Calculated properties

Compound  Symmetry  Method  Calculated least direct gap [eV]  Calculated band gap with spin-orbit coupling [eV]  Calculated least direct gap with spin-orbit coupling [eV]
La2ReO5  I4/m  HSE06 hybrid DFT  2.15  1.99  2.00
BiGa3(BO3)4  R32  HSE06 hybrid DFT  5.60  4.37  4.42